1. Mo(110), with half a layer of O in threefold hollows (2×1), band of the rock of CH3 bonded to Si (mixed with the antisymmetric Si-C stretch of CH3 bonded to Si; the 2nd highest in wavenumber of 3 such; 2 modes per cell) at the reacting site after the step SiMe3(NMe2) → SiMe3* + NMe2*, 1.1 nm² cell: rev-vdW-DF2 (remark: such values missed their lab check in r2SCAN+rVV10; the product may have lower forms) harmonic vibrational frequency (intensity-weighted average) 745 cm⁻¹
2. OCH3-functionalized (101) face of α-cristobalite SiO2 (4.9 groups/nm²), band of the O-C stretch of CH3 bonded to O (mixed with the Si-O stretch of O bonded to C and Si; 8 modes per cell), 1.6 nm² supercell: PBEsol (remark: such values missed their lab check in r2SCAN+rVV10) harmonic vibrational frequency (intensity-weighted average) 1121 cm⁻¹
3. HfO2 (hafnium dioxide) (space group Pca21), H_i–Sr_Hf, charge -3, C1 symmetry, local vibrational mode: the highest of 3: r²SCAN harmonic wavenumber ν̃ 1486 cm⁻¹, harmonic LVM frequency ω after D-for-H substitution at the defect 1062 cm⁻¹
4. alpha-gallium(III) nitride, F_i–In_Ga, charge -1, Cs symmetry, local vibrational mode: the 5th highest of 7 found about its light atoms, in a phonon gap: r²SCAN (remark: its lab check passed, but had no case like this; further local modes may be missing) harmonic wavenumber ν̃ 417 cm⁻¹
5. β-silicon carbide, C_Si–B_Si, 3C polytype, charge +1, Cs symmetry, local vibrational mode: the 2nd highest of 6, mostly of atoms other than the defect's C and B, in a phonon gap: r²SCAN (remark: its lab check passed, but had no case like this; the structure may be metastable in r2SCAN) harmonic wavenumber ν̃ 708 cm⁻¹, harmonic vibrational wavenumber after ¹²C → ¹³C isotopic substitution of the defect's C 707 cm⁻¹
6. amorphous InGaZnO4 with 6.9 OH per nm², band of the O-H stretch of OH bonded to Ga and In (one mode per cell) at the reacting site after the step O-SiH2(NHtBu)* + H2O → O-SiH2(OH)* + tBuNH2 (earlier: SiH2(NHtBu)2 binds at O-H and loses NHtBu as tBuNH2), 1.2 nm² cell: r2SCAN+rVV10 (remark: such values missed their lab check in r2SCAN+rVV10; one small patch, and a learned potential made the glass; the product may have lower forms) band position (harmonic approximation) 3754 cm⁻¹, anharmonic vibrational frequency in the Morse approximation 3566 cm⁻¹, harmonic freq. (deuterated, H → D) 2732 cm⁻¹
7. NH2/NH-terminated β-Si3N4(0001) (6.0 NH2 nm⁻², 6.0 NH nm⁻²), band of the antisymmetric deformation of CH3 bonded to C (mixed with the scissor of CH2 bonded to two C; 3 modes per cell) at the reacting site after the step N-H* + Si(nPr)(OMe)3 → N-Si(nPr)(OMe)2* + MeOH, 1.5 nm² supercell: r2SCAN+rVV10 (remark: such values missed their lab check in r2SCAN+rVV10; the product may have lower forms) harmonic vibrational frequency (intensity-weighted average) 1484 cm⁻¹, harmonic freq. (deuterated, H → D) 1074 cm⁻¹
8. alpha-aluminium oxide, La_Al–C_Al, charge +2, C1 symmetry, local vibrational mode: the highest of 3: r²SCAN (remark: its lab check passed, but had no case like this) harmonic wavenumber ν̃ 1440 cm⁻¹, harmonic vibrational wavenumber after ¹²C → ¹³C isotopic substitution of the defect's C 1398 cm⁻¹
9. bare Ge(100), with buckled dimers (p(2×2)), band of the antisymmetric C-H stretch of CH3 bonded to N (the lower in wavenumber of 2 such; one mode per cell) at the reacting site after the step Hf(NEtMe)4 → Hf(NEtMe)3* + NEtMe*, 1.3 nm² cell: rev-vdW-DF2 (remark: the product may have lower forms) band position (harmonic approximation) 2889 cm⁻¹